* Ni₃Pd intermetallic (#139): PBEsol density of states within about 0.2 eV of the Fermi level 1.635 states/eV per atom, mean Fermi velocity 2.459 10⁵ m/s, spin polarisation near the Fermi level -78.23 %, shear modulus (Hill average) 90.26 GPa, Young's modulus (Hill average) 238.0 GPa, elastic constant C11 290.2 GPa
* Sc₂ZnAl₃ intermetallic (#166): SCAN+rVV10 density of states within about 0.2 eV of the Fermi level 0.656 states/eV per atom
* ZrRh₂Cu intermetallic (#225): LDA density of states within about 0.2 eV of the Fermi level 0.871 states/eV per atom, mean Fermi velocity 2.682 10⁵ m/s
* NbTiMn₄ intermetallic (#216), cell parameters taken from HfTiMn₄: mBEEF (remark: doubtful) density of states within about 0.2 eV of the Fermi level 0.582 states/eV per atom, spin polarisation near the Fermi level 26.70 %, largest spin moment on one atom 1.898 μB
* Rh₂NiIn₄ intermetallic (#139): r2SCAN+rVV10 density of states within about 0.2 eV of the Fermi level 0.497 states/eV per atom
* NbAs (niobium arsenide) (#160): OFR2 density of states within about 0.2 eV of the Fermi level 0.569 states/eV per atom, mean Fermi velocity 3.098 10⁵ m/s
* ZnTi₄C₂Sb (#187): HSE06 density of states within about 0.2 eV of the Fermi level 0.393 states/eV per atom
* Nb₃Rh intermetallic (#223): optB88-vdW density of states within about 0.2 eV of the Fermi level 0.845 states/eV per atom
* CoMn₇ intermetallic (#225): PBEsol density of states within about 0.2 eV of the Fermi level 1.319 states/eV per atom, spin polarisation near the Fermi level 2.30 %, shear modulus (Hill average) 165.3 GPa, Young's modulus (Hill average) 409.1 GPa, elastic constant C11 395.4 GPa, elastic constant C12 191.5 GPa
* VTi₃C₂Sb₂ (#156): LDA density of states within about 0.2 eV of the Fermi level 0.527 states/eV per atom
* CaZrIr₂ intermetallic (#123): PBEsol+SOC (remark: doubtful) density of states within about 0.2 eV of the Fermi level 0.407 states/eV per atom
* W₂NiB₂ (tungsten nickel boride) (#71): LDA density of states within about 0.2 eV of the Fermi level 0.299 states/eV per atom